Computed values

| Crystal | Symmetry | Method | Remark | E_form [eV per atom] |
|---|---|---|---|---|
| Cr2 Fe1 O6 Sn1 | R3 | r2SCAN | - | -2.0 |
| Fe7Pt2Pd5 | P4/mmm | LDA | doubtful: it includes the strain energy of another functional's geometry | 0.0 |
| As1 Ni9 Os2 | P4/mmm | PET-OMat-S (machine-learned potential) | - | 0.1 |
| F6 Se2 Si1 Zn3 | P3̄m1 | SevenNet-l3i5+D3(BJ) (machine-learned potential) | - | -1.9 |
| Co1 Ge1 O2 | Cm | rev-vdW-DF2 | not the ground state | -1.1 |
| C2 Co1 Pd5 | C2 | MACE-MPA-0 (machine-learned potential) | - | 0.2 |
| Fe1 Re5 | Cmmm | LDA | doubtful: it includes the strain energy of another functional's geometry | 0.1 |
| Au1 Cu3 Li6 | C2 | r2SCAN | - | -0.1 |